First-principles data

| Formula | Case | Functional | Remark | Result |
|---|---|---|---|---|
| 1L-BiOCl supported on Bi (01-12) | - | r2SCAN+rVV10 with HSE06 band edges | this method failed a lab check: a barrier's change between two contacts, against spectra | hole injection barrier 3.75 eV |
| Mo3Pt on amorphous ZrO2 | - | r2SCAN | a learned potential made the glass | vacuum work function of the electrode cleaved from the insulator 4.167 eV; work of separation with slabs frozen at the interface geometry 2.714 J/m^2 |
| Pm-3m LuMg(100) on I41/amd In2S3(001) | - | r2SCAN+rVV10 with HSE06 band edges | this method failed a lab check: a barrier's change between two metals on one substrate | electron injection barrier 0.42 eV; hole injection barrier 1.52 eV |
| monoclinic Nb2Se3 (10-1)/orthorhombic RuP2 (010) interface | - | r2SCAN+rVV10 with HSE06 band edges | this method failed a lab check: a barrier's change between two metals on one substrate | electron injection barrier -0.04 eV; hole injection barrier 1.08 eV |
| tetragonal CdAs2 (100) on top of hexagonal BN (0001) | - | r2SCAN+rVV10 with HSE06 band edges | - | valence band discontinuity ΔEv (positive if higher in the film) 2.65 eV; conduction band discontinuity ΔEc (positive if higher in the film) -1.96 eV |
| orthorhombic LiC (101) on top of orthorhombic La2TiO5 (100) | - | r2SCAN+rVV10 with HSE06 band edges | - | valence band discontinuity ΔEv (positive if higher in the film) -0.31 eV; conduction band discontinuity ΔEc (positive if higher in the film) -0.77 eV |
| hexagonal NiSb (10-10)/B3 AlSb (110) interface | - | r2SCAN+rVV10 | this method failed a lab check: work of separation | work of separation 0.81 J/m^2 |
| Fm-3m ZrO2(110) on Im-3m W(110) | - | r2SCAN+rVV10 | an idealized interface; this method failed its lab check | ion-clamped inverse interfacial capacitance Ci⁻¹ -1.7 m²/F; interface contribution to EOT (frozen ions) -0.6 Å |
| I-42d ZnSiAs2(110) on I-42d MgSiAs2(110) | - | HSE06 | this method missed its lab check | valence band discontinuity ΔEv (positive if higher in the film) 0.38 eV; conduction band discontinuity ΔEc (positive if higher in the film) 0.32 eV |
| tetragonal Ir3Si (101)/4H-CdBr2 (0001) [4H polytype] interface | - | r2SCAN+rVV10 | - | d_min (film–substrate) 2.85 Å; interfacial dipole 0.83 eV |
| Fd-3m Ge(100) on I4/mmm Sr2ZnN2(001) | - | r2SCAN+rVV10 | - | work of separation 1.77 J/m^2; d_min (film–substrate) 2.00 Å; interfacial dipole 3.91 eV |
| In0.6875Al0.3125P/ZnS0.125Se0.875 on GaAs(110) | - | HSE06+SOC | - | valence band discontinuity ΔEv (positive if higher in the first layer) 0.479 eV; calculated energy gap of the first layer 2.006 eV; calculated energy gap of the second layer 2.336 eV |
| Te substituting for Si at the MoSi2(110)/Si(001) interface | 0.56×10¹⁴/cm² | r2SCAN | an idealized interface; this method failed its lab check | ΔφBn, doped minus clean interface -0.15 eV |
| B2 NdZn (110)/cubic InP (110) interface | - | r2SCAN+rVV10 | this method failed a lab check: work of separation | work of separation 1.81 J/m^2 |
| Nb on amorphous ZrO2 | - | r2SCAN | a learned potential made the glass; this method failed a lab check: effective work function on HfO₂ | WF_eff 3.892 eV |
| tetragonal GeO2 (100)/monoclinic ZrO2 (110) interface | - | r2SCAN+rVV10 | - | work of separation 0.87 J/m^2; d_min (film–substrate) 1.81 Å; interfacial dipole 1.99 eV |